Calculated properties

Calculations on ordered Li2CdSi0.5Ge0.5O4 (space group Pm) with MACE-MPA-0 (machine-learned potential) yield a bulk modulus K of 80 GPa.
Calculations on ZrCaO3 (space group P3m1) with PBE yield a bulk modulus K of 139 GPa. When ZrCaO3 (GdFeO3-type perovskite, Pnma) is measured, the bulk modulus is 154 GPa (isothermal, from high-pressure compression).
With MACE-MPA-0+D3(BJ) (machine-learned potential), we obtain for BiPt4La4Sb3 (space group P-43m) a bulk modulus K of 97 GPa.
Calculations on Zr2Hf2CN3 (space group P-3m1) with PBEsol yield a bulk modulus K of 263 GPa.
With PET-MAD-S 1.6 (machine-learned potential), we obtain for AlIn5N2As3Sb (space group P1) a bulk modulus K of 71 GPa.
Calculations on AuK5Sb2 (space group R-3m) with PBE yield a bulk modulus K of 17 GPa.
Calculations on Ti3Ge2Si4 (space group C222) with SevenNet-l3i5 (machine-learned potential) yield a bulk modulus K of 139 GPa.
With r2SCAN, we obtain for ordered Sn0.5Si0.5O2 (space group Cmmm) a bulk modulus K of 260 GPa.
Calculations on Co2PtNiAl4 (space group P4/mmm) with PET-OMat-S (machine-learned potential) yield a bulk modulus K of 172 GPa.
With PBEsol, we obtain for ZnSiN2 (space group R3m) a bulk modulus K of 187 GPa.
With PBEsol, we obtain for Cr2Nb2CN (space group P4mm) a bulk modulus K of 299 GPa.
With EAM (force field), we obtain for L12 Au3Pt a bulk modulus K of 141 GPa.